At the rev-vdW-DF2 level, S substituting for N in FeVN2Cl2 (space group P-6m2) (12.5% S) shows a N(E) within ~0.4 eV of E<sub>F</sub> of 0.321 states/eV per atom, a spin polarization near E<sub>F</sub> of -27.50 %, a cell spin magnetic moment of 16.3 Bohr magnetons and a largest local magnetic moment (spin contribution) of 3.391 Bohr magnetons.
According to DFT (PBEsol), PbSi<sub>5</sub>Ge<sub>3</sub>C<sub>3</sub> (space group Cm) has a N(E) within ~0.4 eV of E<sub>F</sub> of 0.211 states/eV per atom and an energy of mixing ΔE<sub>mix</sub> (reference states: PbSi<sub>5</sub>Ge<sub>6</sub> and PbSi<sub>5</sub>C<sub>6</sub>, both in space group Cm) of 269.9 meV per atom.
At the r2SCAN+rVV10 level, a neutral Hf monovacancy (VHf) in NbTaHfC<sub>3</sub> (space group P3m1) (24 atoms per supercell) shows a N(E) within ~0.4 eV of E<sub>F</sub> of 0.258 states/eV per atom.
According to DFT (PBE), α-Ti (space group P6<sub>3</sub>/mmc) has a N(E) within ~0.4 eV of E<sub>F</sub> of 1.262 states/eV per atom.